{"formula": "pair of neutral K and Rb atoms in vacuum", "case": "screened-to-unscreened ratio of the internuclear potential, for the lowest state found", "xc": "scalar-relativistic r2SCAN", "remark": "not checked against measurements", "Coulomb screening factor for atoms 0.6 Å apart": 0.0445, "Coulomb screening factor for atoms 0.7 Å apart": 0.0327, "Coulomb screening factor for atoms 0.8 Å apart": 0.0248, "Coulomb screening factor for atoms 0.9 Å apart": 0.0188, "Coulomb screening factor for atoms 1 Å apart": 0.0141, "Coulomb screening factor for atoms 1.1 Å apart": 0.0108}
{"formula": "amorphous Ga-Zn oxide (Ga:Zn = 1:2)", "case": "O atom (bonded to 2 Ga and 1 Zn; 3.93 Å from the defect) at interstitial H (charge +1; as a hydroxyl; nearest metals Ga at 2.4 Å, Zn at 2.5 Å, Zn at 2.6 Å, Ga at 2.8 Å and Zn at 3.1 Å)", "xc": "r²SCAN", "remark": "such values missed their lab check; a learned potential made the glass", "nuclear quadrupole coupling constant C_Q of ¹⁷O [MHz]": 4.92, "EFG tensor asymmetry": 0.53}
{"formula": "β-Si3N4(0001), surface coverage 6.0 NH2 nm⁻² and 6.0 NH nm⁻²", "case": "reaction N-H* + AlMe2(OiPr) → N-AlMe(OiPr)* + CH4 (first ligand exchange), surface cell area 1.50 nm²", "xc": "transition-state theory on RPBE//r2SCAN+rVV10", "remark": "r2SCAN+rVV10 missed its lab check on barriers", "base-10 logarithm of the rate constant (s⁻¹) at 100 °C, with the adsorbed state as the initial state": -1.4, "base-10 logarithm of the rate constant (s⁻¹) at 200 °C, with the adsorbed state as the initial state": 1.6, "base-10 logarithm of the rate constant (s⁻¹) at 300 °C, with the adsorbed state as the initial state": 3.6, "base-10 logarithm of the rate constant (s⁻¹) at 400 °C, with the adsorbed state as the initial state": 5.0}
{"formula": "orthorhombic Pbca (antipolar) Hf0.5Zr0.5O2 doped with Ge at a 3.12% cation-site fraction and made O-deficient by uncompensated vacancies on 3.12% of O sites", "case": "stress-free, Zr16Hf15GeO62 SQS supercell, one configuration", "xc": "r2SCAN+rVV10", "effective CN of Ge": 2.2, "average bond length of Ge [Å]": 2.028, "effective CN of Hf": 6.7, "average bond length of Hf [Å]": 2.128, "effective CN of Zr": 6.7, "average bond length of Zr [Å]": 2.147}
{"formula": "first transition state in the aqueous cleavage of the Sn-N bond of Sn(OH)3-NHSn(OH)3 (a cluster model of the oxidised surface of a nitride of Sn) by F⁻", "case": "3 further explicit waters, etchant at 1 mol/L, a path on which the metal first binds the new group; at this point: Sn-F forms", "xc": "ωB97M-V/SMD//B3LYP-D4", "Wiberg bond index of the Sn–N bond to the leaving group": 0.47, "IAO net charge q(Sn) of the central atom [e]": 1.92, "IAO-derived partial atomic charge on the N being displaced [e]": -0.95, "Wiberg bond order of the Sn–F bond being formed": 0.10}
{"formula": "Sn_4 on NH-terminated TiN(111), NH filling every site of the next N layer", "case": "lowest-energy isomer identified, without surface reaction", "xc": "r2SCAN+rVV10", "remark": "this method missed its lab check; a lower flat form between the capping groups may have been missed; an idealized termination", "island binding energy per atom with respect to well-separated adatoms (> 0 if bound) [eV]": 0.12, "binding energy of one atom to the rest of the adsorbed cluster, relative to an isolated adatom (positive if bound) [eV]": 1.15, "binding energy per atom relative to free atoms (positive = bound) [eV]": 2.59, "energy to split into supported clusters of 2 and 2 atoms [eV]": 1.59}
{"formula": "amorphous multicomponent oxide with In, Ga and Zn cations in a mole ratio of 1:1:4", "case": "Ga atom (with a share of the trapped electrons; neighbours O at 1.84, 1.86 and 1.90 Å; nearest metal Zn at 2.51 Å; 1.63 Å from the defect) at an O vacancy (charge 0; the missing O was bonded to 1 Ga and 2 Zn; nearest metals Zn at 1.5 Å, Ga at 1.6 Å, Zn at 1.8 Å, Zn at 3.4 Å and In at 3.6 Å)", "xc": "r²SCAN", "remark": "not checked against measurements; a learned potential made the glass; with the core hole its sign may differ", "ΔEB(Ga 1s, initial state) with respect to the pristine-film Ga average [eV]": -0.08, "defect-induced initial-state shift in the Ga 1s binding energy of the same atom [eV]": 0.45}
{"formula": "perovskite SrHfO3 with 2 Y for Hf and 1 O vacancy in 8 formula units", "case": "lowest arrangement found, stress-free, space group Pm, pseudocubic axes a ≤ b ≤ c", "xc": "r2SCAN+rVV10", "remark": "not checked against measurements", "lattice parameter a [Å]": 4.086, "b [Å]": 4.122, "unit-cell dimension c [Å]": 4.131, "V/f.u. [Å3]": 69.57, "average cation–anion–cation bond angle between linked octahedra [°]": 155.3, "maximum lattice angle deviation from 90° [°]": 0.5}
{"formula": "Σ99 (771)[1-10] symmetric tilt grain boundary in diamond-cubic C", "xc": "HSE06", "remark": "not checked against measurements; a lower structure may exist; the work of separation may be too high; may not be converged", "ideal work of separation [J/m²]": 8.49}
{"formula": "WSi2 (tungsten silicide)", "sg": "#139", "case": "V_W–B complex, B coordinated by 4 Si and 3 W, vacancy formation energy included, B from B2H6 releasing H2, removed W referenced to elemental W", "xc": "PBEsol on rescaled r2SCAN geometries", "remark": "not checked against measurements; vacancy energies converge slowly with the cell's size in this crystal", "E_sol (no ZPE) [eV]": 5.15, "solution energy including r2SCAN zero-point energy [eV]": 4.84}
{"formula": "Ru(C6H6)(chd) adsorbed on Ru(0001) precovered with 5.0 O per nm²", "case": "1.59 nm² cell, chd: 1,3-cyclohexadiene", "xc": "rev-vdW-DF2", "net Bader charge of the adsorbate [e]": 0.18, "work-function difference between the surface with and without the adsorbate [eV]": -1.39, "highest harmonic wavenumber of the adsorbate [cm^-1]": 3108}
{"formula": "amorphous In-Zn-O with In:Zn = 5:1", "case": "O atom (bonded to 3 In and 1 Zn; 2.88 Å from the defect) at interstitial H (charge +1; as a hydroxyl; nearest metals Zn at 2.2 Å, In at 2.5 Å, In at 2.5 Å, Zn at 2.7 Å and In at 2.8 Å)", "xc": "LAK on r2SCAN geometries", "remark": "such values missed their lab check; a learned potential made the glass", "nuclear quadrupole coupling constant C_Q of ¹⁷O [MHz]": 4.63}